PBE run on body-centered cubic gold (001), 5.0 Å thick film finished: density of electronic states g(E) within roughly 0.2 eV on either side of the Fermi level = 0.275 states/eV per atom
revPBE run on TaGa3, (100) film, about 10 Å thick, with Cd for the outermost Ga finished: density of electronic states g(E) within roughly 0.2 eV on either side of the Fermi level = 0.603 states/eV per atom
PBEsol run on LiMg2Ga [Fm-3m], (110) surface, 9.2 Å film (remark: doubtful) finished: density of electronic states g(E) within roughly 0.2 eV on either side of the Fermi level = 0.302 states/eV per atom
optB86b-vdW run on AlGa2Ta, slab cut parallel to the (100) plane, ≈8-Å-thick layer finished: density of electronic states g(E) within roughly 0.2 eV on either side of the Fermi level = 0.505 states/eV per atom
PBEsol run on CuY, slab cut parallel to the (110) plane, thickness of about 7 Å, with substitution of the outermost Y by Sc finished: density of electronic states g(E) within roughly 0.2 eV on either side of the Fermi level = 1.067 states/eV per atom
r2SCAN run on Sn4Ni3 (001) [C2/m, monoclinic], 10.2 Å thick film finished: density of electronic states g(E) within roughly 0.2 eV on either side of the Fermi level = 0.576 states/eV per atom
r2SCAN run on rutile vanadium dioxide [P4_2/mnm, tetragonal] finished: density of electronic states g(E) within roughly 0.2 eV on either side of the Fermi level = 0.771 states/eV per atom
PBE run on PbBi [P4/mmm] finished: density of electronic states g(E) within roughly 0.2 eV on either side of the Fermi level = 0.510 states/eV per atom, Fermi velocity averaged over the Fermi surface = 11.52 10⁵ m/s